## a-Al₂O₃ surface, F surface density 7.2 nm⁻², reaction Al* + 3 F* + 2 CH3OH(g) → Al vacancy + AlF(OCH3)2(g) + 2 HF(g) at a top Al atom (originally bonded to 2 O and 2 F), 1.11 nm² cell
HSE06-D3(BJ)//r2SCAN+rVV10 results
remark: r2SCAN+rVV10 missed its lab check on which materials etch; one patch of a glass that a learned potential made; the surface is metastable, as it has a lower form
energy of the overall reaction per atom removed: 4.16 eV

## HfF₄ in its bulk form in C2/c, etch reaction HfF4(s) + CF3COOH(g) → HfF3(CF3COO)(g) + HF(g)
rev-vdW-DF2//r2SCAN+rVV10 results
remark: only r2SCAN+rVV10 has a lab check's verdict
energy of the overall reaction per atom removed: 2.29 eV

## 5-fold site of α-AlF₃(011̄2), reaction Al* + 3 F* + 3 NH3(g) → Al vacancy + Al(NH2)3(g) + 3 HF(g) at a top Al atom (originally bonded to 5 F), 1.92 nm² cell
RPBE//r2SCAN+rVV10 results
remark: r2SCAN+rVV10 missed its lab check on which materials etch
energy of the overall reaction per atom removed: 6.25 eV

## LaCl₃ in its bulk form in P63/m, etch reaction LaCl3(s) + 2 iPrOH(g) → LaCl(OiPr)2(g) + 2 HCl(g)
RPBE//r2SCAN+rVV10 results
remark: only r2SCAN+rVV10 has a lab check's verdict
energy of the overall reaction per atom removed: 2.54 eV

## bulk NiCl2 in R-3m, etch reaction NiCl2(s) + NMe3(g) → NiCl2(NMe3)(g)
HSE06-D3(BJ)//r2SCAN+rVV10 results
remark: only r2SCAN+rVV10 has a lab check's verdict
energy of the overall reaction per atom removed: 1.17 eV

## β-ZrF₄ (100) surface, reaction Zr* + 4 F* + 3 H2(g) → Zr vacancy + ZrH3F(g) + 3 HF(g) at a top Zr atom (originally bonded to 6 F), 1.54 nm² cell
ωB97M-V//r2SCAN+rVV10 results
remark: r2SCAN+rVV10 missed its lab check on which materials etch
energy of the overall reaction per atom removed: 10.21 eV

## a-HfO₂ surface, F surface density 6.7 nm⁻², reaction Hf* + 4 F* + CO(g) → Hf vacancy + HfF4(CO)(g) at a top Hf atom (originally bonded to 5 F and 1 O), 1.19 nm² cell
r2SCAN+rVV10 results
remark: not checked against measurements; one patch of a glass that a learned potential made; the surface is metastable, as it has a lower form
energy of the overall reaction per atom removed: 3.95 eV

## β-ZrF₄ (100) surface, reaction Zr* + 4 F* + SiBr4(g) → Zr vacancy + ZrF3Br(g) + SiFBr3(g) at a top Zr atom (originally bonded to 6 F), 1.54 nm² cell
RPBE//r2SCAN+rVV10 results
remark: r2SCAN+rVV10 missed its lab check on which materials etch
energy of the overall reaction per atom removed: 0.42 eV